DFT results

Compound & Case & Theory & Remark & Result \\
\hline
amorphous SiO$_{2}$ after drying, with exposed, strained Si and a free OH coverage of 1.4 per nm² & reaction Ru(tmm)(CO)3 → Ru(tmm)(CO)2* + CO (Ru(tmm)(CO)3 = tricarbonyl(trimethylenemethane)ruthenium) at a full inhibitor layer of (dimethylamino)trimethylsilane (bound by SiMe3(NMe2) → SiC3H9* + C2H6N*; 0.7 per nm²), 1.45 nm² supercell & HSE06-D3(BJ)//r2SCAN+rVV10 & not checked against measurements; one patch of a glass that a learned potential made; the slab has a lower form & apparent barrier (transition state vs. separated reactants) 0.86 eV; surface reaction barrier starting from the adsorbed state 1.65 eV; change in transition-state energy on inhibition, inhibited minus uninhibited, most favourable site on each surface -0.29 eV; energy change of reaction from isolated reactants to adsorbed products 0.59 eV; overall energy change of reaction from isolated reactants to isolated products 0.76 eV \\
bare Co(0001) & reaction [C4H9S]* + CoCp2 → C5H5* + [C4H9S]Co(C5H5) (CoCp2 = bis(cyclopentadienyl)cobalt) at a full inhibitor layer of butanethiol (bound by BuSH → C4H9S* + ½ H2; 6.1 per nm²), 1.47 nm² cell & optB88-vdW//r2SCAN+rVV10 & not checked against measurements; a structure isn't fully relaxed; an inhibitor lifts off the surface, over an unknown barrier; from a constrained structure, not a true saddle & apparent barrier (transition state vs. separated reactants) 4.29 eV \\